Calculated properties

Q: What does r2SCAN0 give for the hafnium titanium sulfide Hf$_{2}$TiS$_{6}$ (space group C2/m, no. 12) (+2% biaxial strain in the (001) plane)?
A: The calculated lowest direct bandgap is 2.264 eV.

Task: estimate the HSE06@PBE result for In2AlN3 (space group P-3m1) (+1.2% uniaxial strain along [11-20]).
Answer: calculated lowest direct bandgap 1.841 eV

Task: estimate the HSE06@PBE result for the rubidium potassium bismuth oxide RbKBi$_{2}$O$_{4}$ (space group C2, no. 5).
Answer: calculated lowest direct bandgap 3.051 eV

Q: What does PBE give for tetragonal barium titanate (space group P4mm, no. 99) (-4.5% uniaxial strain along [001])?
A: The calculated lowest direct bandgap is 2.119 eV.
As measured, unstrained BaTiO3 (P4mm) has a smallest direct gap of 3.05 eV (298 K, optical absorption).

Task: estimate the PBE result for hafnium titanate (space group P-4m2, no. 115).
Answer: calculated lowest direct bandgap 2.385 eV

Q: What does HSE06 give for the lead strontium titanium oxide PbSrTi$_{2}$O$_{6}$ (space group Amm2, no. 38) (on the lattice of BaSrTi2O6)?
A: The calculated lowest direct bandgap is 3.795 eV.

Task: estimate the HSE03 result for CuScSiO$_{4}$ (space group I2$_{1}$2$_{1}$2$_{1}$, no. 24) (at 3 GPa).
Answer: calculated lowest direct bandgap 2.925 eV

Q: What does PBE0 give for CdHfSi$_{2}$O$_{7}$ (space group C2, no. 5)?
A: The calculated lowest direct bandgap is 6.231 eV.